Simulation summary

Calculations on the (11-20) surface of RbMgRhCl6 in P312 (12.5 Å film) with DFT-LDA yield an electron affinity χ of 5.8 eV. With vdW-DF3-opt2, we obtain for substitutional Si on the Ga site in orthorhombic ordered LaGa₀.₅Al₂.₅ in No. 38 (substitution level 1/4) a density of states within about 0.4 eV of the Fermi energy of 0.326 states/eV per atom. Calculations on CsCl-type ScAl with DFT-LDA yield a density of states within about 0.4 eV of the Fermi energy of 0.539 states/eV per atom. With HSE12s, we obtain for substitutional Sb on the Au site in A15 Ta₃Au (substitution level 1/16) a density of states within about 0.4 eV of the Fermi energy of 0.867 states/eV per atom. Calculations on orthorhombic Cd₆S₅Se in No. 21 with r2SCAN meta-GGA yield an elastic Debye temperature θD of 210.0 K. Calculations on Ba3Cu2Si4 in C2/m with r2SCAN+SOC yield a theoretical bandgap energy of 0.0 eV. Calculations on neutral interstitial H in cubic Nb₃Ru in No. 225 (32-atom host supercell) with HSE06 hybrid DFT yield a density of states within about 0.4 eV of the Fermi energy of 0.484 states/eV per atom. Calculations on monoclinic AgAuTa₂S₆ in No. 12 with r2SCAN meta-GGA yield an excess enthalpy over a mechanical mixture of Cmcm AgTaS₃ and Cmcm AuTaS₃ of -4.895 meV per atom. With DFT-LDA, we obtain for tetragonal TiTe₄ in No. 124 (remark: doubtful: it includes the strain energy of another functional's geometry) an E_f of -0.4 eV/atom. With HISS, we obtain for the (110) surface of cubic zirconium in No. 225 (7.9 Å thick film) (remark: doubtful: it includes the strain energy of another functional's geometry) a surface energy of 1.8 J m-2. In experiments on Zr (α (hcp), P63/mmc), the mean surface energy is 1.9 J/m². Calculations on substitutional Lu on the Y site (next to 2 As and 4 Se) in cubic Y₄AsSe₃ in No. 221 (substitution level 1/16) with MACE-MPA-0 (machine-learned potential) yield a substitution energy of 0.3 eV. Calculations on substitutional In on the Zn site (5-fold site) in tetragonal Ca₂Pt₄Zn₃Sn in No. 115 (substitution level 1/12) with HISS yield a density of states within about 0.4 eV of the Fermi energy of 0.279 states/eV per atom. Calculations on Ba2Pb2Ta3NbO12 in I4mm with BEEF-vdW (remark: doubtful: it includes the strain energy of another functional's geometry) yield an E_f of -2.5 eV/atom. With PET-OMat-S (machine-learned potential), we obtain for triclinic RhCo₂NiAg₂ in No. 1 a volume per atom of 14 Å³/atom. Calculations on the (110) surface of tetragonal cadmium(II) oxide in No. 140 (10.8 Å thick film) with DFT-LDA yield a density of states within about 0.2 eV of the Fermi energy of 0.120 states/eV per atom. Calculations on P substituting for Si (site 5 of 5) in Sn5Ge2Si5 in P3m1 (1 in 15) with SCAN+rVV10 (remark: doubtful: it includes the strain energy of another functional's geometry) yield a substitution energy of 0.5 eV.